| Formula | Space group | Case | Functional | Remark | Result |
|---|---|---|---|---|---|
| TaZrSi₂ | P2₁/m, no. 11 | - | PBEsol | - | ΘD (elastic) 453.3 K |
| C54 TiGe2 | Fddd | -1.5% uniaxial strain along [001] | HSE06 | - | DOS within ~0.2 eV of EF 0.259 states/eV per atom; strain-induced change in total energy 2.898 meV per atom; stress along the uniaxial loading direction (positive for tension) -4.491 GPa |
| Cu₃Hg₂ | C2/m, no. 12 | - | HSE06 | - | heat of formation 0.07 eV/atom |
| LaTiBN | P4/nmm | - | PBEsol | without LO-TO splitting | highest phonon wavenumber at q = 0 (without LO–TO splitting) 1065 cm-1 |
| GeS2 | I-42d | +3% biaxial strain in the (001) plane, other dimensions held | HSE06 | - | lowest Γ-point phonon frequency excluding acoustic modes (imaginary reported as negative) 91.60 cm-1 |
| trigonal BaSi2 | P-3m1 | - | rSCAN | - | DOS within ~0.4 eV of EF 0.298 states/eV per atom |
| Ti6CoCuRh4 | I4/mmm | - | r²SCAN | - | calculated density 7.870 g/cm³; mean nearest-neighbour (NN) spacing 2.642 Å; length of lattice vector a 4.333 Å; lattice parameter c 18.46 Å; average distance from Co to its 8 nearest neighbors 2.623 Å; average distance from Cu to its 8 nearest neighbors 2.623 Å |
| InRh₂Cd | Fm3̄m, no. 225 | - | mBEEF | - | heat of formation -0.31 eV/atom |
| Zr₃STe₃Se₂ | P1, no. 1 | - | BEEF-vdW | - | heat of formation -1.14 eV/atom |
| Ti2Si3C5 | R3m | - | DD-RSH-CAM | - | calculated min. direct gap 2.235 eV |
| NaRuF6 | P312 | - | HSE06 | - | volume per atom 15.1 Å^3/atom |
| SnSi₃CGe₃ | P3m1, no. 156 | - | PBEsol | - | lowest Γ-point phonon frequency excluding acoustic modes (imaginary reported as negative) 56.80 cm-1 |
| GeSi₂C₂Sn | I4̄m2, no. 119 | - | AM05 | - | DOS within ~0.2 eV of EF 0.223 states/eV per atom |
| Os₆Mo₂CrSi₃ | Immm, no. 71 | - | HSE06 | - | volume per atom 13.5 Å^3/atom |
| AgK₃Br₂ | I4/mmm, no. 139 | - | MS0 | - | hole effective mass mh* harmonically averaged over directions 2.695 m₀ |
| Si₃CGe₂ | I4̄m2, no. 119 | -3.6% uniaxial strain along [110], other dimensions held | r²SCAN+rVV10 | - | DOS within ~0.2 eV of EF 0.057 states/eV per atom; strain-induced change in total energy 13.22 meV per atom; stress along the uniaxial loading direction (positive for tension) -6.954 GPa |
| Lu2Pb2O7 | Fd-3m | - | PBEsol | doubtful | ε(0) 22.9 |
| hafnium monosulfide | I4₁md, no. 109 | - | PBEsol | without LO-TO splitting | highest phonon wavenumber at q = 0 (without LO–TO splitting) 362 cm-1 |
| Co4Ti3Fe | Im-3m | - | optB88-vdW | - | DOS within ~0.2 eV of EF 1.633 states/eV per atom; spin polarization P close to the Fermi level -33.67 %; maximum atom-resolved spin moment 2.575 μB |
| OsLuSi₃ | I4mm, no. 107 | - | PBEsol | - | volume per atom 16.6 Å^3/atom |
| NbRuNiAl | I-4m2 | at 8 GPa | r²SCAN | without LO-TO splitting | highest phonon wavenumber at q = 0 (without LO–TO splitting) 360 cm-1 |
| HfSeTe | P3m1, no. 156 | at 1.5 GPa | rVV10 | without LO-TO splitting | highest phonon wavenumber at q = 0 (without LO–TO splitting) 208 cm-1 |
| Al₆CoRu₅ | P4/mmm, no. 123 | - | PBEsol | - | bulk resistivity at room temperature 9.7 μΩ-cm |
| Zn₄OTe₃ | P4̄3m, no. 215 | +1.5% biaxial strain in the (001) plane | r²SCAN | - | volume per atom 23.7 Å^3/atom |